DFT results

Q: What does rev-vdW-DF2 give for Ni(dmap)2 adsorbed on Ni/Si-terminated NiSi(111) precovered with 2.6 N(CH3)2 per nm² (1.54 nm² cell, dmap: 1-dimethylamino-2-propoxide) (remark: the layer rearranges into a higher form than its reference, and a lower one may exist)?
A: The longest carbon-nitrogen bond length in the adsorbate is 1.50 Å and the Ni–N bond length in the adsorbate is 2.12 Å.